Simulation summary

| Crystal | System | Functional | Remark | Reaction energy from isolated reactants to isolated products [eV] |
|---|---|---|---|---|
| SiO2/Si0.75Ge0.25(001) strained to Si | Si dangling bond (backed by two Si and one Ge, a centre of the Pb family) near the interface, 0.9 Å into the Si0.75Ge0.25 from interface 1, total charge 0, reaction: Si• + H2 → Si-H + H | r2SCAN | one path at one site in one model; the same calculation in HSE06 missed its lab check | 1.23 |
| a Si dangling bond (backed by three O) near the interface of SiO2 on Si(001) (model 2) | 2.6 Å into the amorphous SiO2 from interface 1, total charge 0, reaction: Si• + HCl → Si-Cl + H | r2SCAN | one path at one site in one model; not checked against measurements | -0.02 |